DFT results

- C4 Hf3 N1 Zr2 (No. 8), biaxially strained by -3% in the (100) plane: PET-OMat-S (machine-learned potential) cell volume per atom 12.0 A^3/atom
- Cd1 Pb5 Te6 (No. 12), ε_[100] = -2%, uniaxial: PBEsol cell volume per atom 32.1 A^3/atom